optB88-vdW run on Al2B2N2SbAs [Cm] (remark: doubtful: it includes the strain energy of another functional's geometry) finished: formation energy = -0.45 eV atom⁻¹